Calculations on MgPb2SnS4 (space group P2/m) (+2.4% uniaxial strain along [100], other dimensions held) with GGA-PBEsol yield an E_strained − E_unstrained of 3.939 meV per atom and a uniaxial stress (tension positive) of 2.188 GPa. Calculations on trigonal ordered In0.25Al0.75P (space group No. 156) (+4.5% shear deformation between [0001] and [1-100]) with r²SCAN yield an E_strained − E_unstrained of 5.033 meV per atom and a shear component of the stress tensor of 1.644 GPa. With r²SCAN, we obtain for monoclinic ordered InAs0.25P0.25Sb0.5 (space group No. 8) (+3.6% shear deformation between [010] and [100]) an E_strained − E_unstrained of 2.529 meV per atom and a shear component of the stress tensor of 0.725 GPa. With PBEsol+D3(BJ), we obtain for hexagonal silver aluminate (AgAlO2) (space group No. 194) (+2% axial strain in the [0001] direction) an E_strained − E_unstrained of 6.369 meV per atom and a uniaxial stress (tension positive) of 9.397 GPa. With PET-OMAD-S (machine-learned potential), we obtain for trigonal Sc3As2S (space group No. 164) (+3.6% biaxial strain parallel to (0001)) an E_strained − E_unstrained of 22.23 meV per atom and an average in-plane stress (tensile positive) of 5.152 GPa. With GGA-PBEsol, we obtain for monoclinic TaRbSCl4 (space group No. 5) (-1% biaxial strain parallel to (010)) an E_strained − E_unstrained of 0.324 meV per atom and an average in-plane stress (tensile positive) of -0.191 GPa. With r2SCAN+rVV10, we obtain for GeBi4Te7 (space group P-3m1) (-3% biaxial strain in the (0001) plane) an E_strained − E_unstrained of 14.54 meV per atom and an average in-plane stress (tensile positive) of -2.394 GPa. Calculations on rhombohedral ordered Rb2Se0.5Te0.5 (space group No. 166) (-2.4% biaxial strain parallel to (11-20)) with vdW-DF3-opt1 yield an E_strained − E_unstrained of 3.819 meV per atom and an average in-plane stress (tensile positive) of -0.568 GPa.